crystal; symmetry; method; V/N [Å^3/atom]
Ba4Mn4CrO3(PO4)(P2O7)3; P1, triclinic; r²SCAN+U; 13
Sr2Ag2SeSF2; R3m, rhombohedral; r²SCAN+rVV10; 21